According to DFT-PBE, Ga2Al3As5 (space group R3m) (-3% biaxial strain in the (10-10) plane) has an a of 4.088 angstrom, a cell length c of 48.18 angstrom, a ρ of 4.362 g cm⁻³, a mean nearest-neighbour distance of 2.436 angstrom, a shortest Al–neighbor distance in the first coordination shell of 2.431 angstrom and a longest Al–neighbour distance in the first coordination sphere of 2.473 angstrom.
According to PBE+D3(BJ), Ti2N2ClBr (space group Pmm2) (+1.5% biaxial strain in the (001) plane) has an a of 3.347 angstrom, a unit-cell edge length b of 3.988 angstrom, a cell length c of 7.908 angstrom, a ρ of 3.761 g cm⁻³, a mean nearest-neighbour distance of 2.182 angstrom and a shortest N–neighbor distance in the first coordination shell of 2.005 angstrom.
At the DFT-PBEsol level, InGa2As3 (space group I-4m2) shows an a of 4.098 angstrom, a cell length c of 17.48 angstrom, a ρ of 5.418 g cm⁻³, a mean nearest-neighbour distance of 2.491 angstrom, a shortest Ga–neighbor distance in the first coordination shell of 2.467 angstrom and a longest Ga–neighbour distance in the first coordination sphere of 2.474 angstrom.
At the DFT-PBEsol level, GaAlO3 (space group R32) (+2% biaxial strain in the (0001) plane) shows an a of 4.994 angstrom, a cell length c of 13.07 angstrom, a ρ of 5.108 g cm⁻³, a mean nearest-neighbour distance of 1.920 angstrom, a shortest Al–neighbor distance in the first coordination shell of 1.896 angstrom and a longest Al–neighbour distance in the first coordination sphere of 1.998 angstrom.
At the PBE+D3(BJ) level, HfSSe (space group C2/m) shows an a of 13.46 angstrom, a unit-cell edge length b of 3.659 angstrom, a cell length c of 6.335 angstrom, a ρ of 6.929 g cm⁻³, a mean nearest-neighbour distance of 2.583 angstrom and a conventional unit-cell parameter β of 117.1 °.
According to DFT-PBEsol, YIn2Cu3O6 (space group C2/m) (+2.4% uniaxial strain along [001]) has an a of 5.841 angstrom, a unit-cell edge length b of 10.07 angstrom, a cell length c of 6.210 angstrom, a ρ of 5.897 g cm⁻³, a mean nearest-neighbour distance of 1.926 angstrom and a shortest In–neighbor distance in the first coordination shell of 2.195 angstrom.
According to PBE+D3(BJ), YBiTe3 (space group R3m) (-0.8% biaxial strain in the (0001) plane) has an a of 4.289 angstrom, a cell length c of 30.92 angstrom, a ρ of 6.885 g cm⁻³, a mean nearest-neighbour distance of 3.030 angstrom, a shortest Te–neighbor distance in the first coordination shell of 2.990 angstrom and a longest Te–neighbour distance in the first coordination sphere of 3.317 angstrom. Experiment gives unstrained YBiTe3 (Bi2Te2S type, R-3m) a density of 6.7 g/cm³ (X-ray density).
At the DFT-PBEsol level, La2MnCoSi2 (space group P-4m2) (+3.6% uniaxial strain along [110]) shows an a of 4.130 angstrom, a cell length c of 6.912 angstrom, a ρ of 6.313 g cm⁻³, a mean nearest-neighbour distance of 2.561 angstrom, a shortest Si–neighbor distance in the first coordination shell of 2.346 angstrom and a longest Si–neighbour distance in the first coordination sphere of 2.346 angstrom.